## AgPtCl6 (silver platinum chloride) (C2/c)
HSE06 hybrid DFT results
calculated bandgap energy: 0.81 eV

## intermetallic Nb3Ru3Ir2 (Pmmm)
r2SCAN meta-GGA results
atomic volume: 15.3 Å^3/atom

## MoZn7 (Fm-3m)
r2SCAN meta-GGA results
wavelength of the reflectance dip: 660 nm
reflectivity at the bottom of the spectral dip: 45 %

## SrCaZnSi3 (Fmmm)
r2SCAN meta-GGA results
stiffness matrix element C44: 40.9 GPa
stiffness matrix element C55: 54.4 GPa
stiffness matrix element C66: 41.1 GPa

## intermetallic WBe12 (I4/mmm)
r2SCAN meta-GGA results
bandwidth of hyperbolic dispersion: 0.00 eV
average interband ε₂ between 800 and 2500 nm: 41

## intermetallic SrCaAg (C2/m)
r2SCAN meta-GGA results
interband imaginary permittivity ε″ at 0.5 eV: 43
interband imaginary permittivity ε″ at 0.75 eV: 21
interband imaginary permittivity ε″ at 1 eV: 17
interband imaginary permittivity ε″ at 1.25 eV: 17
interband imaginary permittivity ε″ at 1.5 eV: 16
interband imaginary permittivity ε″ at 2 eV: 4.8

## SrBi2S4 (strontium bismuth sulfide) (Cmcm)
r2SCAN+rVV10 results
effective mass of electrons: 0.28 m_e

## intermetallic MgPd2Al2 (P4/mbm)
r2SCAN meta-GGA results
interband imaginary permittivity ε″ at 3 eV: 11
interband imaginary permittivity ε″ at 5 eV: 5.7